First-principles data

At the r²SCAN level, Ra2H3Cl in P-3m1 shows an energy above the convex hull of 6 meV atom⁻¹, a cohesive energy of the solid of 3.03 eV atom⁻¹, a theoretical density of 5.96 g cm⁻³ and a SOC-corrected formation energy of -1.153 eV atom⁻¹.